Computed values

Formula, System, Functional, Remark, Impurity segregation energy with respect to a substitutional lattice site in bulk WSi2 (negative if bound) [eV]
Ti substituting for W at the coincidence interface of tetragonal WSi2(110) with Ti-terminated TiN(111), "substituting on the most open W site, one solute atom per 0.71 nm², matched at 4:9 surface cells, rotated by 0.2°, TiN strained by 1.2% and 0.4%", r²SCAN, "not checked against measurements; an idealized interface, with no sites tried inside the TiN", -0.11